Calculated properties

We ran DFT-PBEsol on Ni₂TlS₂ (I4/mmm) and found that its density of states within about 0.2 eV of the Fermi level is 0.881 states/eV per atom.
We ran DFT-PBEsol on the (010) surface of Fe2Co2PtNi (Amm2) (5.5 Å film) and found that its density of states within about 0.2 eV of the Fermi level is 1.127 states/eV per atom, its spin polarisation near the Fermi level is -69.83 % and its largest spin moment on one atom is 2.978 μB.
We ran PBE+D3(BJ) on Bi2As2Se3Te3 (Pm) and found that its formation energy is -0.15 eV per atom.
We ran DFT (LDA) on a 2D slab of Ti₂CTe₂ (I4/mmm) (3L) and found that its work function is 4.79 eV.
We ran SevenNet-l3i5 (machine-learned potential) on Al₅GaN₆ (P31m) and found that its shear modulus (Hill average) is 111.3 GPa, its Young's modulus (Hill average) is 279.7 GPa, its elastic constant C11 is 352.0 GPa, its elastic constant C12 is 132.3 GPa, its elastic constant C13 is 100.3 GPa and its elastic constant C33 is 358.1 GPa.
We ran MS2 on the (101̄0) MnNiTe₂ surface (P3̄m1) (13.9 Å thick film) (remark: doubtful: it includes the strain energy of another functional's geometry) and found that its surface energy is 0.45 J/m².
When the (101̄0) hcp Al surface (P6₃/mmc) (9.8 Å thick film) is calculated with DFT-r2SCAN, the density of states within about 0.2 eV of the Fermi level is 0.430 states/eV per atom.
We ran WC on the (0 0 1) TiN surface (14.9 Å thick film) and found that its density of states within about 0.2 eV of the Fermi level is 0.466 states/eV per atom.
When ordered W₀.₆Mo₀.₄ (I4/mmm) is calculated with DFT-r2SCAN, the density of states within about 0.2 eV of the Fermi level is 0.450 states/eV per atom.
When a substitutional Ti impurity at the Zr site in ZrTa₂C₃ (P3̄m1) (1 of 4 replaced) is calculated with DFT-r2SCAN, the density of states within about 0.4 eV of the Fermi level is 0.295 states/eV per atom.
We ran DFT-r2SCAN on LaFeSi (P4/nmm) and found that its volume is 20.1 Å³ per atom.
When hcp Ag (P6₃/mmc) is calculated with DFT-PBEsol, the density of states within about 0.4 eV of the Fermi level is 0.290 states/eV per atom.